{"formula": "rock-salt SnTe(001) surface", "sg": "Fm-3m", "case": "18.9 Å film", "xc": "DFT-PBE", "EA [eV]": 3.67, "expt.": "SnTe (cubic, Fm-3m): electron affinity 4.5 eV (298 K)"}
{"formula": "rhombohedral WS2", "case": "2D sheet, 2 layers", "xc": "rev-vdW-DF2", "remark": "doubtful", "EA [eV]": 4.09}
{"formula": "TiSc2SiO7(010) surface", "sg": "Cm", "case": "12.9 Å film", "xc": "WC", "EA [eV]": 2.48}
{"formula": "2H-GaSb(11-20) surface", "case": "8.6 Å film", "xc": "DFT-PBEsol", "EA [eV]": 3.90, "expt.": "GaSb (F-43m): electron affinity 4.08 eV"}